Computed values

We ran r²SCAN on NiGa2ZrN4 in #47 and found that its volume is 12.5 Å³ per atom.

We ran r²SCAN on NaHgSb in P63mc and found that its volume is 26.2 Å³ per atom.

We ran r²SCAN on Ti2MoFe6 in P-62m and found that its volume is 13.2 Å³ per atom.

We ran r2SCAN+rVV10 on Fr2SbH in #107 and found that its volume is 48.8 Å³ per atom.